Simulation summary

According to r2SCAN+rVV10, Zr2CoNi3Si4 in C222 has a near-Fermi-level density of states (DOS, window half-width ≈ 0.4 eV) of 0.462 states/eV per atom, a spin polarisation near the Fermi level of 0.42 % and a maximum local spin moment of 1.038 Bohr magnetons.
At the DFT-PBEsol level, a film, in (010) orientation, of CdAs (~8 Å thick, outermost As replaced by Bi) shows an ionization potential (IP) of 4.13 eV.